Computed values

When ordered Sn$_{0.8}$Ge$_{0.2}$Te (I4) is calculated with PET-OMat-S (machine-learned potential), the formation enthalpy is -0.25 eV per atom.